First-principles data

Within PBEsol on r2SCAN+rVV10 geometries, an isolated slab with 6 metal-atom layers built from bulk P21/c ZrO2 in the (001) orientation (2×1 cell, bare, doped with 1 La for Zr and 1 F for O per 54 Å² cell, dopants in the middle layers) (remark: not checked against measurements) is found to have a La doping energy relative to hexagonal La2O3 and HF as reactants and monoclinic ZrO2 and H2O as products of -0.635 eV per La and a magnitude of the dopant-induced change in the vacuum potential step across the slab of 0.01 eV.